In the lab, AlN (P63mc) shows a longitudinal speed of sound of 11 km/s and a transverse speed of sound of 6360 m/s. In the lab, AlN (hexagonal, P63mc) shows a Debye temperature of 950 K (from elastic constants, from polycrystalline elastic constants). Calculations on AlN (F-43m, No. 216) with DFT (PBEsol) yield an isotropic aggregate VP of 10.51 km/s, a speed of sound (shear waves, polycrystal) of 6.048 km/s and a Debye temperature (elastic) of 913.6 K.
With AM05, we obtain for a neutral cadmium vacancy (site 6 of 6) in Cd3SSe2 (Cm, No. 8) (36 atoms per supercell) (remark: doubtful: the moment doesn't fit the electron count, so bands are partly filled on this k-mesh) a net spin magnetic moment per cell of 1.212 Bohr magnetons and a largest local spin magnetic moment μ_spin of 0.324 Bohr magnetons.
With r2SCAN meta-GGA, we obtain for an aluminum-on-germanium substitution in rhombohedral perovskite Br3CsGe (substitution level 1/7) (remark: doubtful) a net spin magnetic moment per cell of 1 Bohr magnetons.
Calculations on the (100) surface of MoGeSi (I4mm) (8.2 Å film) with DFT (PBEsol) (remark: doubtful: it includes the strain energy of another functional's geometry) yield a γ_surf of 2.51 J/m².
With HSE06@PBE, we obtain for a 2D sheet of H2LiO2P (C2/m, No. 12) (1-layer) a calculated minimum direct band gap of 6.811 eV.
Calculations on a neutral tungsten vacancy (site 2 of 3) in ordered W0.75Mo0.25O3 (P4mm, No. 99) (32 atoms per supercell) with PW91 (remark: doubtful: the moment doesn't fit the electron count, so bands are partly filled on this k-mesh) yield a net spin magnetic moment per cell of 1.875 Bohr magnetons and a largest local spin magnetic moment μ_spin of 0.286 Bohr magnetons.
Calculations on a sulfur-on-arsenic substitution (site 2 of 5) in ordered Ga0.2Al0.8As (R3m, No. 160) (substitution level 1/15) with DFT-LDA yield a calculated largest energy gap near the Fermi level of 1.131 eV and a calculated energy of the lowest unoccupied state relative to the highest occupied state of 0.000 eV.
Calculations on a neutral Zr vacancy (site 1 of 2) in HfZr3O8 (Pmm2) (24-atom cell) with DFT (PBE) yield a net spin magnetic moment per cell of 3.999 Bohr magnetons and a largest local spin magnetic moment μ_spin of 0.509 Bohr magnetons.
Calculations on NbPt2 (Immm, No. 71) with DFT (PBEsol) yield a heat of formation of -0.74 eV atom⁻¹.
Calculations on Pd2Sb2SrZr (R3m, No. 160) with SCAN yield a calculated energy of the lowest unoccupied state relative to the highest occupied state of 0.125 eV.
Calculations on the (11-20) facet of CoOPtSe (R3m, No. 160) (9.4 Å thin film) with revPBE yield a N(E) within ~0.2 eV of EF of 0.658 states/eV per atom.
Measurements on CdGeP2 (chalcopyrite, I-42d) find an electron affinity of 3.98 eV. With r2SCAN meta-GGA, we obtain for the (110) facet of chalcopyrite CdGeP2 (10.1 Å thin film) a conduction band minimum below the vacuum level of 4.49 eV.